With rev-vdW-DF2, we obtain for P substituting for S (site 2 of 3) in TaSnS3Se in P3m1 (1 in 12) an average DOS within approximately ±0.4 eV of the Fermi level of 0.383 states/eV per atom.

With GGA-PBEsol, we obtain for a zinc atom occupying a copper lattice site (ZnCu) in cubic TiCoCuAl in No. 216 (substituted fraction x = 1/8) an average DOS within approximately ±0.4 eV of the Fermi level of 0.726 states/eV per atom.

With r²SCAN+SOC, we obtain for hexagonal Mg₃Ru₂PtSn₃ in No. 189 (remark: doubtful: it includes the strain energy of another functional's geometry) an E_f of -0.30 eV/atom.

With r²SCAN, we obtain for a neutral nitrogen-on-carbon antisite (NC) in trigonal Hf₂Nb₄CN₅ in No. 156 (48-site supercell, all Δμ = 0 relative to the elemental phases) an E_f of -1.64 eV.

With r²SCAN, we obtain for tetragonal CsRbPdH₄ in No. 119 an E_f of -0.34 eV/atom.

With r²SCAN+D3(BJ)-ATM, we obtain for monoclinic Zr₃TiS₄Se₄ in No. 8 (remark: doubtful) a me* of 0.81 m_0.

With PBEsol+DMFT, we obtain for a neutral titanium-on-aluminum antisite (TiAl) (site 2 of 2) in tetragonal TiMnIr₂Co₂Al₂ in No. 115 (supercell of 32 atoms) a largest long-lived d-shell local moment in the paramagnetic state of 3.550 Bohr magnetons and a max. d-shell μ_inst of 3.715 Bohr magnetons.

Calculations on tetragonal BaMgAg in No. 129 with GGA-PBEsol yield an E_f of -0.20 eV/atom.

Calculations on CrRh5 in Cm with LDA (remark: doubtful: it includes the strain energy of another functional's geometry) yield an E_f of -0.06 eV/atom.

With GGA-PBEsol, we obtain for monoclinic TiSi₂O₆ in No. 9 a volumetric mass density of 2.332 g/cm³, a mean nearest-neighbour (NN) spacing of 1.646 angstrom, a cell length a of 14.48 angstrom, a cell length b of 5.458 angstrom, a length of lattice vector c of 9.142 angstrom and a β (conventional cell) of 127.9 degrees.

Calculations on triclinic GaAl₃B₄CN₇ in No. 1 (long dopant–dopant distance) with LDA (remark: doubtful: the cells may differ in a second way, such as a distortion that only some of them made, so their differences needn't come from the stated change) yield a theoretical widest band gap in the vicinity of the Fermi level of 1.964 eV and a theoretical energy separation between the highest filled and lowest empty states of 0.000 eV.

With r²SCAN, we obtain for the cubic Ba₂PoMnO₆ (110) surface in No. 225 (5.8 Å thick film) (remark: not the ground state) a magnetic moment per atom of 0.30 μB per atom.

With r²SCAN, we obtain for a hydrogen atom occupying an oxygen lattice site (HO) (site 1 of 2) in hexagonal BaTiO₃ in No. 194 (substituted fraction x = 1/18) a cell length a of 5.733 angstrom, a length of lattice vector c of 14.00 angstrom, an average distance from the dopant site to its 2 nearest neighbors of 2.133 angstrom and a lattice volume change on a per-atom basis of 0.582 %.

Calculations on the (100) surface of V3Ga2 in P4/mbm (9.8 Å film) with r²SCAN yield a WF of 4.39 eV.

With r²SCAN, we obtain for a neutral vacant bismuth site (VBi) in monoclinic InAu₂Bi in No. 6 (24-site supercell, all Δμ = 0 relative to the elemental phases) an E_f of 0.75 eV.

Calculations on trigonal MgLaCuP₂ in No. 156 with r²SCAN yield a me* of 0.53 m_0.

Calculations on orthorhombic TiRuNiAl in No. 47 with r²SCAN+rVV10 yield an average DOS within approximately ±0.4 eV of the Fermi level of 0.641 states/eV per atom.

Calculations on Mn3RhN in P-4m2 with r²SCAN yield an average DOS within approximately ±0.4 eV of the Fermi level of 0.434 states/eV per atom and a maximum spin magnetic moment on a single atom of 3.334 Bohr magnetons.

With r²SCAN, we obtain for a neutral vacant sulfur site (VS) (site 2 of 4) in monoclinic KCr₅S₈ in No. 12 (supercell of 28 atoms) (remark: not the ground state) a net magnetic moment of the simulation cell (spin only) of 30 Bohr magnetons and a maximum spin magnetic moment on a single atom of 2.936 Bohr magnetons.

Calculations on a silicon atom occupying an arsenic lattice site (SiAs) (next to 1 Al and 3 In) in monoclinic In₂Al₃As₂Sb₃ in No. 8 (substituted fraction x = 1/6) with GGA-PBEsol (remark: doubtful) yield a substitution energy E_sub of 1.40 eV.

With SOGGA, we obtain for orthorhombic EuF₃ a maximum spin magnetic moment on a single atom of 5.932 Bohr magnetons.

With LDA, we obtain for the cubic Ca₂Rh₆B (111) surface in No. 225 (4.7 Å thick film) a WF of 3.94 eV.

Calculations on a neutral La vacancy (20-fold site) in LaPt5Sb in P-1 (42-atom cell) with GGA-PBEsol yield an average DOS within approximately ±0.4 eV of the Fermi level of 0.624 states/eV per atom.

Calculations on the tetragonal AuAg₈ (100) surface in No. 139 (12.9 Å thick film) with r²SCAN yield a WF of 4.13 eV.